We ran LDA on S_Se (site 2 of 6) in Bi3InSe6 in P2_1/m (substitution level 1/24) (remark: doubtful: it includes the strain energy of another functional's geometry) and found that its energy of substitution is -0.12 eV.

We ran GGA-PBEsol on Al_Zn in AgSi2SrZn in I-4m2 (substitution level 1/5) and found that its energy of substitution is -0.03 eV.

We ran PET-OMat-S (machine-learned potential) on Mg_Zn (8-fold site) in Ru9Sb8Zn7 in Fm-3m (substitution level 1/7) and found that its energy of substitution is 0.22 eV.

When Zr substituting for Ti (site 3 of 4) in Ti4Nb3VN8 in Cm (1 in 12) is calculated with r²SCAN+SOC, the energy of substitution is 0.28 eV.

We ran GAM on Sb_Cu in cubic Cu3N (substitution level 1/24) (remark: doubtful) and found that its energy of substitution is 1.02 eV.

We ran SCAN on Na substituting for Li in Cs2LiTlCl6 in Fm-3m (1 in 4) (remark: doubtful: it includes the strain energy of another functional's geometry) and found that its energy of substitution is -0.06 eV.

When Ba_Ca in BCaNPd in P4/nmm (substitution level 1/16) is calculated with PET-OMat-S (machine-learned potential), the energy of substitution is 1.22 eV.

When Ta_Hf in Hf2Mg2Pt3 in R-3m (substitution level 1/8) is calculated with r²SCAN+D3(BJ)-ATM, the energy of substitution is 1.60 eV.

We ran HSE06 on Se_Sb in BaMg2Sb2 in C2/c (substitution level 1/16) (remark: doubtful: it includes the strain energy of another functional's geometry) and found that its energy of substitution is -0.39 eV.

We ran r²SCAN+SOC on Hf substituting for Sr (next to 3 Au and 4 Cu) in Sr2AuCu in P21/m (1 in 16) (remark: doubtful: it includes the strain energy of another functional's geometry) and found that its energy of substitution is 1.65 eV.

When Ir substituting for Rh in Nb6MnRh in Pm-3 (1 in 4) is calculated with GGA-PBEsol, the energy of substitution is -0.63 eV.

We ran PET-OMat-S (machine-learned potential) on Zn_Al (site 2 of 2) in Al2In3N8Sc3 in P3m1 (substitution level 1/4) and found that its energy of substitution is 3.79 eV.

When S substituting for P in CeRu2P2 in I4/mmm (1 in 10) is calculated with r²SCAN, the energy of substitution is 0.84 eV.

We ran r²SCAN+SOC on Cu_Hg (next to 1 Se and 3 Te) in CdHg3SeTe3 in Amm2 (substitution level 1/12) (remark: doubtful: it includes the strain energy of another functional's geometry) and found that its energy of substitution is 0.39 eV.

We ran GAM on Te_As (site 3 of 5) in Al3As5In3P in Pm (substitution level 1/10) (remark: doubtful: it includes the strain energy of another functional's geometry) and found that its energy of substitution is 0.81 eV.

We ran optB88-vdW on Sn_Si (site 1 of 3) in Fe4Si3Ti in P4/mmm (substitution level 1/12) (remark: doubtful: it includes the strain energy of another functional's geometry) and found that its energy of substitution is 2.62 eV.